Calculations on Cu3RuMg4 (#123) with r²SCAN yield a bulk elastic modulus of 89 GPa.